{"compound": "zirconium tetraiodide", "space_group": "C2/c", "method": "r²SCAN+rVV10 and r²SCAN", "hole Fröhlich coupling constant": 2.39, "polaron binding energy Ep (holes) [meV]": 51, "polaron-renormalized hole effective mass [mₑ]": 3.2, "average LO phonon energy [meV]": 21}